When orthorhombic TaNb2P3 (space group Imm2, #44) (+1.5% [010]/[100] shear strain) is calculated with PBEsol, the strain energy is 2.207 meV per atom and the shearing stress (τ) is 3.039 GPa.